First-principles data

wurtzite AlN (P6_3mc, no. 186), carbon-for-nitrogen substitution adjacent to a scandium-for-aluminum substitution, charge +3, atom: Sc with 3 N at 2.03 to 2.09 Å and 1 C at 2.38 Å, part of the defect
functional: r2SCAN
Bader charge of Sc (ground state): 1.84 e

bixbyite Sc2O3, fluorine-for-oxygen substitution adjacent to a fluorine-for-oxygen substitution, charge -2, atom: Sc with 4 O at 2.05 to 2.27 Å and 1 F at 2.13 Å, 1.9 Å from the defect
functional: r2SCAN
remark: leaves out electrons in basins with no nucleus
Bader charge of Sc (ground state): 1.39 e
change in the Bader charge of Sc (from the perfect crystal): -0.68 e